## Sr₂CoCuP₂(112̄0) in P6̄m2, 7.8 Å thick film
DFT-PBEsol results
work function: 3.21 eV

## BaSr in P6₃/mmc
DFT-HSE06 results
density of states within about 0.4 eV of the Fermi level: 1.234 states/eV per atom